Computed values

Q: What does HSE06 give for KNaRh2O4 (P2/m, #10)?
A: The theoretical Eg is 2.81 eV.

Q: What does PBEsol give for Hf3PdH2 (Pmmm, #47)?
A: The ω_log is 9.6 meV, the London magnetic penetration depth of the defect-free crystal is 66 nm, the coherence length ξ of the defect-free superconductor is 82 nm, the spread of SC gap Δ(k) over the FS is 58 %, the twice the first moment of the Eliashberg function α²F(ω) is 527 meV² and the thermodynamic critical field Hc at 0 K is 46 mT.

Q: What does r²SCAN give for hafnium dodecaboride (Fm-3m, #225) (wavelength: 633, thickness: 10)?
A: The lowest plasma energy Ep over electric-field directions is 6.75 eV, the transparency bandwidth above the lowest plasmon energy is 0.00 eV, the optical reflectance for 633 nm light is 45 %, the localised surface plasmon Q factor (−ε1/ε2) for 633 nm light is 0.70, the lightness L* is 55 and the redness (a*) is 19.

Q: What does r2SCAN+rVV10 give for Rb2H (R-3m)?
A: The formation energy from the elements is -0.12 eV atom⁻¹.

Q: What does PBE give for Sn2TeS (Pmc2_1, #26)?
A: The theoretical Eg is 0.36 eV.

Q: What does r2SCAN, from the optical spectrum give for Heusler ScPd2Al?
A: The Drude plasma frequency is 5.94 eV.

Q: What does r2SCAN+rVV10 give for ScBr2 (P-3m1, #164) (wavelength: 633, thickness: 10)?
A: The lowest plasma energy Ep over electric-field directions is 0.39 eV, the transparency bandwidth above the lowest plasmon energy is 2.52 eV, the optical reflectance for 633 nm light is 23 %, the localised surface plasmon Q factor (−ε1/ε2) for 633 nm light is 0.00, the lightness L* is 35 and the redness (a*) is 28.

Q: What does scattering in proportion to the density of states in r2SCAN with spin-orbit coupling give for NaCl-type copper(I) chloride?
A: The p-type Seebeck coefficient S (p = 10²¹ cm⁻³, T = 600 K, τ⁻¹ ∝ DOS) is 231 μV/K.